Computed values

| Crystal | Space group | Theory | Formation energy [eV atom⁻¹] |
|---|---|---|---|
| La₆RhIr₂Pt | R3 | r²SCAN | -0.79 |
| Pa(SO₄)₃ | P6₃/m | r²SCAN | -1.77 |